1. TiO2 [Pbcn, No. 60]: r2SCAN conduction-band effective mass 1.90 mₑ [observed: TiO2 (anatase, I41/amd): electron mass = 1 m_e (single crystal)]
2. SrMgGe2O6 [C2/c, No. 15]: r2SCAN conduction-band effective mass 0.41 mₑ
3. Sr3Th2PuAs6 [C2/m, No. 12]: r2SCAN+rVV10 conduction-band effective mass 8.80 mₑ
4. Sr2FeCrO6 [P1, No. 1]: r2SCAN+U conduction-band effective mass 2.70 mₑ
5. stannite-type Cu2ZnSnS4: r2SCAN conduction-band effective mass 0.13 mₑ
6. AgZnPS4 [Pna21, No. 33]: r2SCAN conduction-band effective mass 1.20 mₑ
7. Pb2YUS6 [R3, No. 146]: r2SCAN+rVV10 conduction-band effective mass 6.50 mₑ
8. Cs4AgAuBr2 [I4/mmm, No. 139]: r2SCAN+rVV10 conduction-band effective mass 0.49 mₑ
9. LiBr·2H2O [P21/c, No. 14]: r2SCAN+rVV10 conduction-band effective mass 0.44 mₑ
10. C13H19N3O5 [P21, No. 4]: r2SCAN+rVV10 conduction-band effective mass 11.00 mₑ
11. NdZnAsO [P4/nmm, No. 129]: r2SCAN conduction-band effective mass 0.26 mₑ
12. Sr3InN3 [P63/m, No. 176]: r2SCAN conduction-band effective mass 0.23 mₑ
13. C21H17NO [P21]: r2SCAN+rVV10 conduction-band effective mass 5.30 mₑ
14. Tl2PaBr6 [P21/c, No. 14]: r2SCAN+rVV10 conduction-band effective mass 17.00 mₑ
15. CsAg3HfS4 [P-43m, No. 215]: r2SCAN+rVV10 conduction-band effective mass 0.35 mₑ
16. K3ScPu2S6 [C2/m, No. 12]: r2SCAN+rVV10 conduction-band effective mass 37.00 mₑ
17. Ga3AlO6 [P-1, No. 2]: r2SCAN conduction-band effective mass 0.31 mₑ
18. KBi(SO4)2 [R32]: r2SCAN conduction-band effective mass 7.00 mₑ
19. C18H6Mg3O12 [R-3, No. 148]: r2SCAN+rVV10 conduction-band effective mass 4.80 mₑ
20. C2H8CdN4O8Re2S2 [P-1]: r2SCAN+rVV10 conduction-band effective mass 18.00 mₑ
21. Fr3Ca2H7 [I4/mmm, No. 139]: r2SCAN conduction-band effective mass 0.61 mₑ
22. Mn3Si2Se6 [P-31c, No. 163]: r2SCAN conduction-band effective mass 1.00 mₑ
23. Na5CrBr8 [Cmmm]: r2SCAN+U+rVV10 conduction-band effective mass 10.00 mₑ
24. Ag2S2O7 [P-1]: r2SCAN conduction-band effective mass 0.51 mₑ
25. BaSrVF6 [P-31c, No. 163]: r2SCAN+U conduction-band effective mass 0.56 mₑ
26. SrCa2Te3 [P-3m1]: r2SCAN+rVV10 conduction-band effective mass 0.36 mₑ
27. LiNpBe2H8 [P-3m1, No. 164]: r2SCAN conduction-band effective mass 0.83 mₑ
28. KCuO2 [Cmcm, No. 63]: r2SCAN conduction-band effective mass 1.60 mₑ
29. La3PO3 [C2/m, No. 12]: r2SCAN conduction-band effective mass 1.10 mₑ
30. C5H8ClN5O6 [P-1]: r2SCAN+rVV10 conduction-band effective mass 3.90 mₑ
31. Fe(SO4)2 [C2/m, No. 12]: r2SCAN+U+rVV10 conduction-band effective mass 5.10 mₑ
32. FrBiF6 [R-3, No. 148]: r2SCAN conduction-band effective mass 1.30 mₑ